## Gd- and Ta-codoped o-Hf0.5Zr0.5O2 (Pca2₁), Gd at 3.12% and Ta at 3.12% of the cation sublattice, at zero stress, single quasirandom Hf15Zr15GdTaO64 supercell without domain walls, tensor axes: 1 long axis, 3 along P (P = 0 in fluorite)
PBEsol results
remark: not checked against measurements
C11: 368 GPa
C22: 383 GPa
C33: 368 GPa
C23: 127 GPa
C13: 113 GPa
C12: 147 GPa

## cerium-doped ZrO2 in the polar Pca2_1 phase, Ce on 12.5% of cation sites, at zero stress, single quasirandom Zr28Ce4O64 supercell without domain walls, tensor axes: 1 long axis, 3 along P (P = 0 in fluorite)
r2SCAN results
remark: not checked against measurements
C11: 326 GPa
C22: 375 GPa
C33: 371 GPa
C23: 132 GPa
C13: 107 GPa
C12: 132 GPa

## V,N-codoped polar orthorhombic HfO2 (Pca2₁) with V on 3.12% of cation sites and N on 1.56% of anion sites, at zero stress, single quasirandom Hf31VO63N supercell without domain walls, tensor axes: 1 long axis, 3 along P (P = 0 in fluorite)
PBEsol results
remark: not checked against measurements
C11: 334 GPa
C22: 376 GPa
C33: 375 GPa
C23: 116 GPa
C13: 92 GPa
C12: 120 GPa

## orthorhombic Pca2₁ Hf0.5Zr0.5O2, (101) film with ε_xx = ε_yy = 0% in the film plane, one quasirandom Hf16Zr16O64 supercell, monodomain, index 1 for the long axis, index 3 for the polarization direction relative to fluorite
PBEsol results
remark: not checked against measurements
C11: 382 GPa
C22: 389 GPa
C33: 377 GPa
C23: 129 GPa
C13: 117 GPa
C12: 151 GPa

## wurtzite AlN co-doped with Zn (25% of cation sites) and Hf (25% of cation sites), fully relaxed, single Al24Zn12Hf12N48 SQS, single domain
r2SCAN results
remark: not checked against measurements
C11: 282 GPa
C12: 138 GPa
C13: 124 GPa
C33: 200 GPa
C44: 86 GPa

## wurtzite AlN co-doped with Ga (12.5% of cation sites) and Lu (12.5% of cation sites), fully relaxed, single Al36Ga6Lu6N48 SQS, single domain
LDA results
remark: not checked against measurements
C11: 337 GPa
C12: 142 GPa
C13: 124 GPa
C33: 304 GPa
C44: 97 GPa

## wurtzite Al0.75Sc0.25N with carbon and oxygen impurities occupying 2.08% and 2.08% of the anion sublattice, respectively, fully relaxed, single Al36Sc12CN46O SQS, single domain
LDA results
remark: not checked against measurements
C11: 328 GPa
C12: 159 GPa
C13: 135 GPa
C33: 222 GPa
C44: 105 GPa

## ZrO2 in the polar orthorhombic phase (space group Pca2_1, No. 29) with uncompensated V_O on 1.56% of O sites, mechanically free, Zr32O63 cell, monodomain, long axis as 1, polarization as 3, sign of P taken from the fluorite reference
LDA results
remark: not checked against measurements
C11: 399 GPa
C22: 384 GPa
C33: 351 GPa
C23: 128 GPa
C13: 127 GPa
C12: 167 GPa

## wurtzite GaN co-doped with Zn (8.33% of cation sites) and Hf (8.33% of cation sites), (0001) film, 0% biaxial strain, one Ga40Zn4Hf4N48 SQS, single-domain
r2SCAN results
remark: not checked against measurements
C11: 327 GPa
C12: 134 GPa
C13: 105 GPa
C33: 333 GPa
C44: 86 GPa

## charge-compensated Al/Ti co-doped polar orthorhombic ZrO2 (Pca2_1) with Al on 12.5% and Ti on 6.25% of cation sites and vacancies on 3.12% of O sites, at zero stress, single quasirandom Zr26Al4Ti2O62 supercell without domain walls, tensor axes: 1 long axis, 3 along P (P = 0 in fluorite)
PBEsol results
remark: not checked against measurements
C11: 255 GPa
C22: 311 GPa
C33: 306 GPa
C23: 109 GPa
C13: 65 GPa
C12: 110 GPa

## wurtzite GaN with Be on 16.7% of the cation sites and Sn on 16.7% of the cation sites, stress-free, one quasi-random Ga32Be8Sn8N48 cell, single domain
PBEsol results
remark: not checked against measurements
C11: 318 GPa
C12: 118 GPa
C13: 91 GPa
C33: 342 GPa
C44: 85 GPa

## wurtzite-type Al0.75Sc0.25N containing Hf at 6.25% of cation sites and charge-balancing cation vacancies at 2.08% of cation sites, fully relaxed, single Al32Sc12Hf3N48 SQS, single domain
HSE06 results
remark: not checked against measurements
C11: 307 GPa
C12: 152 GPa
C13: 127 GPa
C33: 214 GPa
C44: 109 GPa